First-principles data

EAM (force field) run on intermetallic Co₅Ni (Cmmm, #65), uniaxially strained by +0.8% along [100] finished: strain energy Es = 0.245 meV per atom, axial stress under uniaxial loading (tensile positive) = 0.705 GPa
r2SCAN run on Pb2MgCdSn2Se6 (C2), -1.5% biaxial strain in the (010) plane finished: strain energy Es = 3.942 meV per atom, ⟨σ∥⟩ (tension positive) = -1.571 GPa
WC run on silver aluminium oxide (P6₃/mmc, #194), [112̄0]–[11̄00] shear strain: +1.2% finished: strain energy Es = 0.548 meV per atom, shearing stress (τ) = 1.331 GPa
MACE-MPA-0 (machine-learned potential) run on strontium titanium oxide SrTi₃O₇ (P2₁/m, #11), uniaxially strained by -2% along [100] finished: strain energy Es = 1.754 meV per atom, axial stress under uniaxial loading (tensile positive) = -2.304 GPa
PBEsol run on indium tantalum niobium oxide In₂TaNbO₈ (P2, #3), +2.4% isotropic strain within the (010) plane finished: strain energy Es = 11.46 meV per atom, ⟨σ∥⟩ (tension positive) = 6.522 GPa
r2SCAN run on In2Ga2BAs5 (Cm), +2% uniaxial strain along [100] finished: strain energy Es = 3.636 meV per atom, axial stress under uniaxial loading (tensile positive) = 2.577 GPa
MACE-MPA-0 (machine-learned potential) run on HfTiVTa₂C₅ (Pm, #6), +2.4% biaxial (001) strain at constant perpendicular cell length finished: strain energy Es = 26.10 meV per atom, ⟨σ∥⟩ (tension positive) = 15.23 GPa
GFN1-xTB (tight binding) run on Si₂C₃ (C2/m, #12), uniaxially strained by +2% along [100], zero transverse strain finished: strain energy Es = 4.482 meV per atom, axial stress under uniaxial loading (tensile positive) = 5.576 GPa
PET-MAD-S 1.6 (machine-learned potential) run on intermetallic Ta₄Rh (I4/m, #87), +1.5% isotropic strain within the (001) plane finished: strain energy Es = 4.751 meV per atom, ⟨σ∥⟩ (tension positive) = 2.918 GPa
SevenNet-l3i5 (machine-learned potential) run on copper tin telluride Cu₂SnTe₃ (Imm2, #44), +0.5% isotropic strain within the (010) plane finished: strain energy Es = 0.305 meV per atom, ⟨σ∥⟩ (tension positive) = 0.338 GPa
r2SCAN run on GaAl2P3 (P3m1), -1.6% uniaxial strain along [0001] finished: strain energy Es = 2.863 meV per atom, axial stress under uniaxial loading (tensile positive) = -2.700 GPa
SevenNet-l3i5 (machine-learned potential) run on TiMo7 (Cmmm), -2% biaxial strain in the (100) plane finished: strain energy Es = 11.25 meV per atom, ⟨σ∥⟩ (tension positive) = -5.608 GPa
PET-OMAD-S (machine-learned potential) run on V5B6 (Cmmm), -1.2% biaxial strain in the (001) plane finished: strain energy Es = 4.787 meV per atom, ⟨σ∥⟩ (tension positive) = -7.276 GPa
PBEsol run on Cd₂SSe (R3̄m, #166), [11̄00]–[112̄0] shear strain: +1.5% finished: strain energy Es = 0.425 meV per atom, shearing stress (τ) = 0.439 GPa
MACE-MPA-0 (machine-learned potential) run on strontium bismuth oxide Sr₃BiO₆ (R3̄, #148), uniaxially strained by +0.5% along [0001] finished: strain energy Es = 0.108 meV per atom, axial stress under uniaxial loading (tensile positive) = 0.425 GPa
PBEsol run on barium silicide (P4₃32, #212), +0.75% isotropic strain within the (001) plane finished: strain energy Es = 0.745 meV per atom, ⟨σ∥⟩ (tension positive) = 0.681 GPa
SevenNet-l3i5 (machine-learned potential) run on Ta₂MoWSi₂C₆ (Cm, #8), -1.2% isotropic strain within the (001) plane finished: strain energy Es = 2.775 meV per atom, ⟨σ∥⟩ (tension positive) = -2.868 GPa
PET-OMat-S (machine-learned potential) run on iron gallium carbide Fe₂GaC (P6̄m2, #187), -1% isotropic strain within the (101̄0) plane finished: strain energy Es = 1.882 meV per atom, ⟨σ∥⟩ (tension positive) = -2.791 GPa
MEAM (force field) run on Mn2Fe4CoNi5 (Pmm2), +0.5% uniaxial strain along [010] finished: strain energy Es = 0.149 meV per atom, axial stress under uniaxial loading (tensile positive) = 0.838 GPa
PET-OMAD-S (machine-learned potential) run on Zr2Mo3WO16 (P1), +1% biaxial strain in the (001) plane finished: strain energy Es = 1.463 meV per atom, ⟨σ∥⟩ (tension positive) = 1.754 GPa
rev-vdW-DF2 run on Hf₃PtS₂Se₆ (P2/m, #10), uniaxially strained by +1% along [010] finished: strain energy Es = 0.870 meV per atom, axial stress under uniaxial loading (tensile positive) = 1.237 GPa
MACE-MPA-0 (machine-learned potential) run on tialite (dialuminium titanium pentaoxide), uniaxially strained by +2% along [001] finished: strain energy Es = 2.128 meV per atom, axial stress under uniaxial loading (tensile positive) = 3.137 GPa
PET-MAD-S 1.6 (machine-learned potential) run on In4AlN4Sb (R3m), -2% biaxial strain in the (0001) plane finished: strain energy Es = 10.79 meV per atom, ⟨σ∥⟩ (tension positive) = -5.012 GPa
rMS-RPBEl run on CuAu-type copper indium disulfide, uniaxially strained by -0.5% along [110] finished: strain energy Es = 0.135 meV per atom, axial stress under uniaxial loading (tensile positive) = -0.202 GPa
LDA run on silver tetracyanoborate (P4̄3m, #215), +1.6% isotropic strain within the (001) plane finished: strain energy Es = 0.192 meV per atom, ⟨σ∥⟩ (tension positive) = 0.110 GPa
PET-OMat-S (machine-learned potential) run on cobalt germanide Co₅Ge₃ (Cmmm, #65), +2.4% isotropic strain within the (010) plane finished: strain energy Es = 12.07 meV per atom, ⟨σ∥⟩ (tension positive) = 6.490 GPa
PBEsol run on magnesium mercury selenide MgHg₃Se₄ (Pc, #7), uniaxially strained by -1% along [001] finished: strain energy Es = 0.319 meV per atom, axial stress under uniaxial loading (tensile positive) = -0.366 GPa
r2SCAN run on Pb₄SSe₂Te (F222, #22), +1.5% isotropic strain within the (110) plane finished: strain energy Es = 3.833 meV per atom, ⟨σ∥⟩ (tension positive) = 1.342 GPa
r2SCAN+rVV10 run on ScGeSbSe4 (R3m), +1.6% biaxial strain in the (0001) plane, other dimensions held finished: strain energy Es = 4.571 meV per atom, ⟨σ∥⟩ (tension positive) = 1.824 GPa
MACE-MPA-0 (machine-learned potential) run on iron germanide Fe₁₃Ge₃ (Pm3̄m, #221), +1.5% isotropic strain within the (001) plane finished: strain energy Es = 3.176 meV per atom, ⟨σ∥⟩ (tension positive) = 2.846 GPa
PET-MAD-S 1.6+D3(BJ) (machine-learned potential) run on yttrium orthotantalate (Cmc2₁, #36), uniaxially strained by -1.5% along [001] finished: strain energy Es = 2.025 meV per atom, axial stress under uniaxial loading (tensile positive) = -3.232 GPa
PET-OMat-S (machine-learned potential) run on CuV2O6 (P-1), -2.4% biaxial strain in the (001) plane, other dimensions held finished: strain energy Es = 6.216 meV per atom, ⟨σ∥⟩ (tension positive) = -3.141 GPa